According to DFT (PBE), a neutral Li vacancy in RbLi6BiO6 in R-3m (28-atom cell) has a total magnetic moment per cell of 0.932 Bohr magnetons and a maximum site-projected spin moment of 0.106 Bohr magnetons.
At the vdW-DF-cx level, a neutral vacant S site (next to 3 Hf) in HfZrS4 (hafnium zirconium sulfide) in P-3m1 (under +1.5% of biaxial strain in the (0001) plane, 24-atom cell) (remark: doubtful: the moment doesn't fit the electron count, so bands are partly filled on this k-mesh) shows a total magnetic moment per cell of 1.257 Bohr magnetons and a maximum site-projected spin moment of 0.313 Bohr magnetons.
At the DFT-LDA level, In substituting for Mo (next to 6 Se) in WMoSe3Te in P3m1 (25% In) (remark: doubtful) shows a total magnetic moment per cell of 0.084 Bohr magnetons and a maximum site-projected spin moment of 0.027 Bohr magnetons.
At the DFT (PBE) level, substitutional Mo on the vanadium site (8-fold site) in V5Si3 (vanadium silicide) in P63/mcm (1 in 20) (remark: doubtful) shows a total magnetic moment per cell of 1.34 Bohr magnetons.